Calculated properties

Formula  Space group  measured  Theory  E_form [eV per atom]
triclinic LiSrAl3N4 (lithium strontium aluminum nitride)  No. 2  -  PBE+D3  -1.3
tetragonal HgCl (mercury chloride)  No. 139  formation enthalpy = -63.32 kcal/mol for Hg2Cl2 (298.15 K)  MS2  -0.6
YB4  P4/mbm  formation enthalpy = -261.7 kJ/mol, or -0.5425 eV/atom (UB4 type, 298 K, reaction calorimetry with Pt)  r2SCAN+D4  -0.7
monoclinic Ga4SnSe7 (gallium tin selenide)  No. 7  -  MS2  -0.6